crystal & case & method & remark & ⁷¹Ga quadrupole coupling constant (C_Q) [MHz] \\
\hline
a-InGaZnO$_4$ cooled at a rate of 3 × 10¹² K/s & Ga atom (bonded to 4 O; 3.62 Å from the defect) at an O vacancy (charge +2; the missing O was bonded to 1 Ga and 2 Zn; nearest metals Ga at 2.0 Å, Zn at 2.1 Å, Zn at 2.7 Å, Ga at 3.1 Å and Ga at 3.1 Å) & LAK on r2SCAN geometries & such values missed their lab check; a learned potential made the glass; the structure isn't a minimum in HSE06; includes a lasting rearrangement of the glass & -21.8 \\